DFT results

Mo substituting for one Ru atom at a depth of 0.2 Å in Ru/Si-terminated RuSi(110) (CsCl structure) by r2SCAN+rVV10 on rescaled rev-vdW-DF2 geometries (remark: the same calculation in rev-vdW-DF2 missed its lab check on pure metals) => E_sub (Mo replacing Ru, solid Mo and Ru as references) 1.09 eV, segregation energy E_seg with respect to the same type of site at a depth of 4.2 Å (negative if this site is favoured) -0.19 eV
anatase TiO2 with 1 Ga for Ti and 1 interstitial Li in 8 formula units, lowest arrangement found, stress-free, space group P222, the ideal anatase cell's axes a ≤ b by LDA (remark: not checked against measurements) => lattice parameter along the a axis 3.767 Å, b lattice parameter 3.767 Å, c lattice parameter 9.433 Å, volume per formula unit 33.46 Å³, largest departure of a unit-cell angle from 90° 0.1 deg